Computed values

Compound  Space group  System  Method  Remark  Result
K₅AuCl₄  C2/m, no. 12  Sr_K defect (next to 6 Cl), 1 in 25  r2SCAN+D3(BJ)  doubtful  total spin magnetic moment of the cell 0.497 μ_B; largest local magnetic moment (spin contribution) 0.018 μ_B
CaOCl  C2/m  sheet, 1 layer  HISS  -  calculated min. direct gap 6.542 eV; harmonic mean of the directional hole effective masses 1.602 m0
Mg₇TiH₁₆  Fm3̄m, no. 225  -  rev-vdW-DF2  -  electronic DOS in a window of about ±0.4 eV centered on the Fermi energy 0.119 states/eV per atom; largest local magnetic moment (spin contribution) 1.088 μ_B
Y₃CuGa₂Al₃(101̄0) surface  P6̄2m, no. 189  6.0 Å film  HSE06  doubtful: it includes the strain energy of another functional's geometry  surface energy σ 1.47 J m⁻²
AmCl3  P63/m  (0001) surface, 6.2 Å film  PBEsol  -  mean NN distance 2.698 angstrom; distance between the top and bottom atomic planes of the slab 4.521 angstrom; shortest interatomic distance 2.652 angstrom
CaIrO3  P6322  Rh substituting for Ir, 1 in 6  r2SCAN+SOC  -  electronic DOS in a window of about ±0.4 eV centered on the Fermi energy 0.329 states/eV per atom
TaV₅C₄(100) surface  C2/m, no. 12  12.3 Å film  r2SCAN+SOC  -  electronic DOS in a window of about ±0.2 eV centered on the Fermi energy 0.798 states/eV per atom
Nb₁₄RuPt  Cmmm, no. 65  V_Nb (q = 0) defect (site 6 of 6), 32-atom cell, from the pure elements  PBEsol  -  ΔE_f 3.21 eV